Calculated properties

crystal  symmetry  functional  unscreened Drude plasma energy [eV]  minimum principal-axis bare plasma energy ħω_p,min [eV]  localised surface plasmon Q factor (−ε1/ε2) for 633 nm light  solar absorptance αs (opaque) [%]  visible light transmittance of a 10 nm film [%]  spectral width of the indefinite-permittivity range [eV]
CoIr  R-3m  DFT (r2SCAN)  6.29  3.73  0.61  25  14  0.00